DFT results

amorphous In-Zn oxide (In:Zn = 1:1), In atom (neighbours O at 2.07, 2.08, 2.12, 2.18 and 2.30 Å; nearest metal Zn at 3.04 Å), defect-free, quenched sample 4 | r2SCAN (remark: not checked against measurements; a learned potential made the glass) | initial-state chemical shift of the In 1s binding energy from its mean in the defect-free film: 0.04 eV